Calculated properties

* cyclic adsorbate cyclo[CH2CH2CH2CH2CH2CH2] on a Mo(111) slab: optB88-vdW//rev-vdW-DF2 (remark: the same calculation in rev-vdW-DF2 missed its lab check on binding energies) harmonic free energy of adsorption at 10 Pa (200 °C) 0.40 eV, harmonic free energy of adsorption at 10 Pa (300 °C) 0.62 eV, harmonic free energy of adsorption at 10 Pa (400 °C) 0.84 eV